Calculated properties

[Sc(OH)$_2$(H$_2$O)$_4$]⁺(aq), singlet octahedral complex | B3LYP-D4/C-PCM with no outer waters (remark: a structure keeps a stray imaginary mode) | bond length R(Sc–OH) 1.953 Å | shortest Sc–O(water) distance 2.222 Å | longest Sc–O(aqua) distance 2.267 Å